First-principles data

## Ti on S's site in free-standing monolayer 2H-WS2
r2SCAN+rVV10 results
remark: a lower bound, as the guest's own compounds aren't counted; not checked against measurements
W-rich formation energy for charge state q = 0, with titanium supplied from its hcp metal: 1.87 eV
S-rich formation energy for charge state q = 0, with titanium supplied from its hcp metal: 3.14 eV

## Rh-for-Mo substitution in a freestanding 2H-phase MoS2 monolayer
rev-vdW-DF2 results
remark: a lower bound, as the guest's own compounds aren't counted; not checked against measurements
E^f(q = 0) at the Mo-rich limit, Rh chemical potential set by bulk fcc Rh: 4.01 eV
E^f(q = 0) at the S-rich limit, Rh chemical potential set by bulk fcc Rh: 1.33 eV

## CN at an selenium site in freestanding monolayer 2H-WSe2
rev-vdW-DF2 results
remark: not checked against measurements
formation energy when neutral (from graphite, N2 gas and solid Se): 3.08 eV

## CN at an selenium site in freestanding monolayer 2H-MoSe2
r2SCAN+rVV10 results
remark: a lower bound, as the guest's own compounds aren't counted; not checked against measurements
E_f(q=0) under Mo-rich conditions with graphite and N2 gas as the C and N references: 2.20 eV
E_f(q=0) under Se-rich conditions with graphite and N2 gas as the C and N references: 3.22 eV